Calculated properties

crystal  system  functional  remark  result
a-SiO2 with 4.1 surface OH sites per nm²  band of the antisymmetric C-H stretch of CH2 bonded to two C (2 modes per cell) at the reacting site after the step O-H* + SiMe3(NC4H8) → O-SiMe2(NC4H8)* + CH4, 1.5 nm² surface cell  r2SCAN+rVV10  one small patch, and a learned potential made the glass; the product may have lower forms  average bond length for the stretching mode 1.092 Å; longitudinal interatomic force constant (Cartesian IFC) of the bond 30.1 eV/Å²; share of the assigned vibration in the band 73 %
amorphous Si3N4 with 4.3 F and 4.3 NH per nm²  band of the antisymmetric Si-N stretch of NH bonded to two Si (one mode per cell), 1.2 nm² cell  rev-vdW-DF2  one small patch, and a learned potential made the glass  average bond length for the stretching mode 1.695 Å
Si(100)-(2×1), with one H on each dimer atom  band of the symmetric C-H stretch of CH3 bonded to O (2 modes per cell) at the reacting site after the step Si-H* + SiPh(OMe)3 → Si-SiPh(OMe)2* + MeOH, 1.2 nm² cell  GGA-PBEsol  the product may have lower forms  average bond length for the stretching mode 1.108 Å
a-InGaZnO4 with 6.9 surface OH sites per nm²  band of the O-H stretch of OH bonded to Ga and In (mixed with the O-H stretch of OH bonded to two Zn; one mode per cell) at the reacting site after the step O-H* + O-SiH3* → (O)2SiH2* + H2 (earlier: SiH3(NiPr2) binds at O-H and loses NiPr2 as HNiPr2), 1.2 nm² surface cell  GGA-PBEsol  one small patch, and a learned potential made the glass; the product may have lower forms  average bond length for the stretching mode 0.975 Å
hydroxylated α-Al2O3(0001) with a bridging OH density of 15.3 nm⁻²  band of the antisymmetric C-H stretch of CH3 bonded to N (the higher in wavenumber of 2 such; 2 modes per cell) at the reacting site before the step O-H* + O-SiMe2(NMe2)* → (O)2SiMe2* + HNMe2 (earlier: SiMe2(NMe2)2 binds at O-H and loses NMe2 as HNMe2), 1.4 nm² surface cell  GGA-PBEsol  -  average bond length for the stretching mode 1.102 Å
hydroxylated monoclinic HfO2(-111), with 2.3 terminal OH and 2.3 bridging OH per nm²  band of the Hf-O stretch of OH bonded to two Hf (the lower in wavenumber of 2 such; one mode per cell) at the reacting site after the step O-H* + HfCl4 → O-HfCl3* + HCl, 1.3 nm² cell  r2SCAN+rVV10  the product may have lower forms  average bond length for the stretching mode 2.146 Å; longitudinal interatomic force constant (Cartesian IFC) of the bond 6.4 eV/Å²
Ge(100)-(2×1), with one SH and one H on each dimer, and every SH on the same side of the row  band of the Mo-O stretch of O bonded to Mo (the lower in wavenumber of 2 such; one mode per cell) at the reacting site after the step S-H* + MoO2Cl2 → S-MoO2Cl* + HCl, 1.3 nm² cell  rev-vdW-DF2  the product may have lower forms  average bond length for the stretching mode 1.724 Å